[DFT-r2SCAN] Ba2AgZn3Sn4 [P-4m2]: colour CIELAB (L*) = 77, colour CIELAB (a*) = -1, colour CIELAB (b*) = -3, colour CIELAB (C*) = 3
[DFT-r2SCAN] PdPt3Ga [Cmcm]: quadrupole coupling size (Ga) = 10.2 MHz, highest NQR line (Ga) = 5.16 MHz
[DFT-r2SCAN] Pt12ZnO16 [Fm-3]: shear modulus = 66.5 GPa, Young's modulus = 182 GPa, Poisson ratio = 0.37, density = 12.4 g/cm³, hydrostatic bulk modulus = 235 GPa, universal anisotropy index = 0.21
[r2SCAN+rVV10] ZnSb4N6H18S7 [P-1], Sb-121 Mossbauer data: mean isomer shift against InSb = -4.17 mm/s
[DFT-r2SCAN] AuPtMg [Cm]: bulk modulus = 148 GPa
[DFT-r2SCAN] Ni3MgSr2As4 [P-4m2]: unscreened plasma energy of free electrons = 3.39 eV, least unscreened plasma energy over polarisations = 2.18 eV, lowest plasmon = 15.10 eV, sunlight absorbed by an opaque piece = 50 %, daylight through a 10 nm film = 62 %, width of hyperbolic range = 0.00 eV
[DFT-r2SCAN] Sn3Pt2PdYbCe2 [Amm2]: electrons per atom (filled shells, Ce 5d) = 2.2, band centre from the Fermi level (filled shells, Ce 5d) = -2.76 eV, electrons per atom (filled shells, Ce 4f) = 1.2, band centre from the Fermi level (filled shells, Ce 4f) = -0.28 eV, electrons per atom (filled shells, Yb 5d) = 1.9, band centre from the Fermi level (filled shells, Yb 5d) = -3.46 eV
[r2SCAN+rVV10] ZrMnCsS3 [Cmcm]: spin polarisation of current = -100 %
[DFT-r2SCAN] Ga5As2PS3 [Pmm2]: formation energy = -0.6 eV/atom
[r2SCAN+rVV10] ThCu2Rb2Te4 [C2/m]: bulk over shear modulus = 1.95, longitudinal sound speed = 2.98 km/s, transverse sound speed = 1.64 km/s, mean sound speed = 1.83 km/s, Debye temperature = 172 K, minimum lattice thermal conductivity = 0.35 W/(m K)
[DFT-r2SCAN] Ga2YCa [Amm2]: formation energy = -0.6 eV/atom
[DFT-r2SCAN] SrPd2SbAs [P4/nmm]: field gradient Vzz (Sr) = -0.33 ×10²¹ V/m², field gradient's asymmetry (Sr) = 0.00, quadrupole coupling size (Sr) = 2.45 MHz, highest NQR line (Sr) = 0.409 MHz, field gradient Vzz (Sb) = 5.19 ×10²¹ V/m², field gradient's asymmetry (Sb) = 0.00
[r2SCAN+U] NiSrF5 [P212121]: electron mass (along c) = 8.8 m_e, electron mass (along a) = 28 m_e, electron mass (along b) = 37 m_e
[DFT-r2SCAN] Co4Fe3 [R-3m]: electrons per atom (filled shells, Fe 3d) = 6.7, band centre from the Fermi level (filled shells, Fe 3d) = -3.31 eV, electrons per atom (filled shells, Co 3d) = 7.8, band centre from the Fermi level (filled shells, Co 3d) = -2.97 eV
[r2SCAN+rVV10] TaO2Cl [Cmcm]: hole density of states mass = 4.1 m_e, effective density of valence states at 300 K = 2.1e+20 per cm³, distance to the next valence band = 0.02 eV
[DFT-r2SCAN] K2NaSbF6 [P21/c]: volume = 17 Å³/atom